DFT results

L10 VPt | r2SCAN | unscreened free-electron (Drude) plasma energy 4.88 eV | minimum Drude plasma frequency over polarization directions 4.61 eV | lowest bulk plasmon energy 12.21 eV | solar absorptance of an opaque sample 39 % | visible light transmission (VLT) through a 10 nm film 11 % | hyperbolic bandwidth 0.00 eV
MnPt9In2 [P4/mmm, tetragonal] | r2SCAN | Drude plasma energy ħΩ_p 4.33 eV | r.m.s. Fermi speed 3.60 ×10⁵ m/s | λ × ρ_0 10.6 ×10⁻¹⁶ Ω m² | lowest Drude plasma frequency 3.73 eV | maximum Drude plasma frequency 4.61 eV | best-axis ρλ 9.47 ×10⁻¹⁶ Ω m²